Q: What does rev-vdW-DF2 give for trigonal LaAgCdSb2 (P3m1, trigonal) (+3% [11-20]/[1-100] shear strain)?
A: The computed bandgap is 0.2 eV.

Task: estimate the AM05 result for tetragonal PtZn2 (I4/mmm, tetragonal) (remark: doubtful: it includes the strain energy of another functional's geometry).
Answer: ΔE_f -0.3 eV/atom

Task: estimate the OFR2 result for rhombohedral Hf2Ti3Rh (R-3m, rhombohedral).
Answer: V/N 18 A^3/atom

Q: What does HSE06 hybrid DFT give for monoclinic Mg2Hg4TeSe5 (Cm, monoclinic)?
A: The ΔE_f is -0.6 eV/atom.

Q: What does PET-MAD-S 1.6 (machine-learned potential) give for trigonal In3AsSb2 (P-3m1, trigonal)?
A: The V/N is 26 A^3/atom.

Task: estimate the r2SCAN meta-GGA result for rhombohedral Be3MgS2Se2 (R3m, rhombohedral).
Answer: orientationally averaged effective hole mass (harmonic average) 0.605 m₀

Task: estimate the MACE-MPA-0 (machine-learned potential) result for tetragonal CsKIn2Pb2 (P4mm, tetragonal) (+1.12% [100]/[001] shear strain) (remark: without LO-TO splitting).
Answer: highest-frequency Γ mode without LO–TO splitting 103 cm⁻¹

Task: estimate the SCAN+rVV10 result for monoclinic PdTaNbS4Se2 (Cm, monoclinic).
Answer: computed bandgap 0.0 eV

Q: What does r2SCAN meta-GGA give for rhombohedral PbCd5Te6 (R3, rhombohedral) (remark: without LO-TO splitting)?
A: The highest-frequency Γ mode without LO–TO splitting is 149 cm⁻¹.

Task: estimate the PET-MAD-S 1.6+D3(BJ) (machine-learned potential) result for InGa4As5 (R3m) (remark: without LO-TO splitting).
Answer: highest-frequency Γ mode without LO–TO splitting 277 cm⁻¹

Q: What does r2SCAN meta-GGA give for Ba2Sc2O5 (C2/m)?
A: The ε_s is 16.

Task: estimate the HSE06+D3(BJ) result for rhombohedral PtS2 (R-3m, rhombohedral) (under biaxial strain of -3.6% in the (0001) plane, other dimensions fixed).
Answer: computed minimum vertical band gap 1.680 eV

Task: estimate the PET-MAD-S 1.6 (machine-learned potential) result for orthorhombic Ga5N4As (Imm2, orthorhombic).
Answer: ΔE_f -0.4 eV/atom

Q: What does AM05 give for Ti6Cd2Cu (Fmmm)?
A: The N(E) within ~0.4 eV of E_F is 0.890 states/eV per atom.

Task: estimate the DFT-LDA result for orthorhombic Cu2InGaO4 (Pnnm, orthorhombic).
Answer: V/N 12 A^3/atom

Task: estimate the Hartree-Fock result for monoclinic Mg4ZnCdSe6 (C2/m, monoclinic).
Answer: V/N 22 A^3/atom